Simulation summary

r²SCAN predicts that Ba2Au4Ge5 (Fmmm) has an average partial charge on barium by Bader partitioning of 1.34 e, an average partial charge on gold by Bader partitioning of -0.70 e and an average partial charge on germanium by Bader partitioning of 0.03 e.
r²SCAN gives Al4Ga4Ba3 (Immm) an average partial charge on barium by Bader partitioning of 1.19 e, an average partial charge on gallium by Bader partitioning of -1.42 e and an average partial charge on aluminum by Bader partitioning of 0.53 e.
r²SCAN predicts that Ga3Au2La2 (C2/m) has an average partial charge on lanthanum by Bader partitioning of 1.48 e, an average partial charge on gold by Bader partitioning of -1.20 e and an average partial charge on gallium by Bader partitioning of -0.19 e.
r²SCAN predicts that Pb3Gd5 (P6_3/mcm) has an average partial charge on gadolinium by Bader partitioning of 1.24 e and an average partial charge on lead by Bader partitioning of -2.06 e.
r²SCAN gives UCdSr2O6 (P2_1/c) an average partial charge on strontium by Bader partitioning of 1.63 e, an average partial charge on cadmium by Bader partitioning of 1.32 e, an average partial charge on uranium by Bader partitioning of 2.91 e and an average partial charge on oxygen by Bader partitioning of -1.25 e.
r²SCAN gives Sc6SeS3 (P2_1/m) an average partial charge on scandium by Bader partitioning of 1.21 e, an average partial charge on selenium by Bader partitioning of -1.77 e and an average partial charge on sulfur by Bader partitioning of -1.84 e.
r2SCAN+rVV10 gives PdPbBr5 (C2/c) an average partial charge on lead by Bader partitioning of 1.23 e, an average partial charge on palladium by Bader partitioning of 0.62 e and an average partial charge on bromine by Bader partitioning of -0.37 e.
r²SCAN gives MgIr2Sn (P4/mmm) an average partial charge on magnesium by Bader partitioning of 1.64 e, an average partial charge on iridium by Bader partitioning of -1.23 e and an average partial charge on tin by Bader partitioning of 0.82 e.
r²SCAN predicts that Co2BaAsP (I4mm) has an average partial charge on barium by Bader partitioning of 1.30 e, an average partial charge on cobalt by Bader partitioning of 0.13 e, an average partial charge on arsenic by Bader partitioning of -0.73 e and an average partial charge on phosphorus by Bader partitioning of -0.82 e.
r²SCAN predicts that Hf3Zr13 (Amm2) has an average partial charge on hafnium by Bader partitioning of -0.44 e and an average partial charge on zirconium by Bader partitioning of 0.10 e.
r²SCAN gives Zn2Pd4Zr3 (C2/m) an average partial charge on zirconium by Bader partitioning of 1.66 e, an average partial charge on palladium by Bader partitioning of -1.19 e and an average partial charge on zinc by Bader partitioning of -0.12 e.
r²SCAN predicts that Ni4Co2La3 (C2/m) has an average partial charge on lanthanum by Bader partitioning of 1.42 e, an average partial charge on cobalt by Bader partitioning of -0.56 e and an average partial charge on nickel by Bader partitioning of -0.78 e.